First-principles data

The (010) facet of C54-titanium disilicide (6.1 Å film) was studied in GGA-PBE, where its density of states within about 0.2 eV of the Fermi level equals 0.616 states/eV per atom.
An atomically thin sheet of W₃Te₄S₂ was studied in Stillinger-Weber (force field) (remark: doubtful: the cell and its end members may not have kept one structure), where its energy of mixing from WTe2 and WS2 as such sheets equals 50.62 meV/atom.
An atomically thin sheet of monoclinic ordered W₀.₅Mo₀.₅S₂ (C2/m) (4 layers) was studied in HSE06@PBE, where its electron affinity equals 3.90 eV.
The (111) facet of L12 MnPt₃ (11.2 Å film) was studied in optB86b-vdW, where its net moment equals 1.10 μB/atom.
Within PET-OMat-S (machine-learned potential), neutral Se_Te in trigonal CrSeTe (P3m1) (27-atom cell, from the pure elements) (remark: doubtful: it includes the strain energy of another functional's geometry) is found to have a defect formation energy of -0.41 eV.
The (001) facet of monoclinic NiNbO₄ (P2/c) (5.0 Å film) was studied in r²SCAN, where its net moment equals 0.17 μB/atom.
The (010) facet of monoclinic Pt₂NiCd (C2/m) (4.1 Å film) was studied in GGA-PBE, where its density of states within about 0.2 eV of the Fermi level equals 1.890 states/eV per atom.
Within GGA-PBE, monoclinic GeHfSn₂Si₂N₈ (Pm) is found to have a mean electron mass of 0.25 m_e.
An atomically thin sheet of δ-gallium selenide (P6₃mc) (2 layers) was studied in HSE06@PBE, where its electron affinity equals 3.63 eV. In experiments on GaSe (phase not stated), the electron affinity is 3.35 eV.
tetragonal ordered Cd₀.₈Zn₀.₂Se (I4̄m2) was studied in GGA-PBEsol, where its elastic constant C13 equals 48.09 GPa, its elastic constant C33 equals 69.12 GPa, its elastic constant C44 equals 23.71 GPa and its Poisson's ratio (Hill average) equals 0.360.
The (112̄0) facet of rhombohedral ordered GeS₀.₅Te₀.₅ (R3m) (6.0 Å film) was studied in HSE06@PBE, where its ionization energy equals 5.01 eV.
Within SCAN, the (311) facet of cubic LiCd (Fd3̄m) (7.8 Å film) is found to have a density of states within about 0.2 eV of the Fermi level of 0.337 states/eV per atom.
Within MACE-MPA-0 (machine-learned potential), the (11-20) surface of WAlN2 (P3m1) (5.9 Å film) is found to have a surface energy of 1.46 J/m2.
Within revTPSS, orthorhombic PbGeSSe (Pmn2₁) (remark: doubtful: it includes the strain energy of another functional's geometry) is found to have an energy of formation of -0.38 eV/atom.
Hg_Ga (site 2 of 2) in monoclinic ordered Ga₀.₆Al₀.₄As (Cm) (1 in 9) was studied in MACE-MPA-0 (machine-learned potential), where its substitution energy equals 1.36 eV.
Within PBE+D3(BJ), an atomically thin sheet of Bi2Te3-type indium(III) telluride (1 layer) is found to have a density of states within about 0.2 eV of the Fermi level of 0.397 states/eV per atom.
Within r²SCAN, Zr_Ti (14-fold site) in hexagonal Ti₅Nb (P6/mmm) (1 in 30) is found to have a substitution energy of 0.27 eV.
An atomically thin sheet of monoclinic ordered Bi₂S₁.₅Te₁.₅ (C2/m) (1 layer) was studied in PBE+D3(BJ), where its electron affinity equals 4.97 eV.
rhombohedral K₄ZnAsP (R3m) was studied in GGA-PBE, where its theoretical band gap equals 0.82 eV.
Within GGA-PBEsol, Li5TiP3 (P-1) is found to have a lattice constant a of 5.850 Å, a lattice constant b of 7.132 Å and a lattice constant c of 8.188 Å.
A slab cut parallel to the (100) plane of CsHF₂ (cesium bifluoride) (about 9 Å thick (on the ordered crystal's own axes)) was studied in GGA-PBEsol, where its theoretical band gap equals 6.36 eV.
wurtzite aluminum phosphide was studied in GGA-PBE, where its theoretical band gap equals 1.96 eV. In the lab, AlP (zincblende, F-43m) shows a band gap of 2.45 eV (298 K, indirect).
The (001) surface of beta-WB (Cmcm) (10.9 Å film) was studied in WC (remark: doubtful: it includes the strain energy of another functional's geometry), where its surface energy equals 3.73 J/m2.
Within GGA-PBEsol, an atomically thin sheet of monoclinic HfPtSSe₃ (Cm) (4 layers) is found to have a theoretical band gap of 0.25 eV.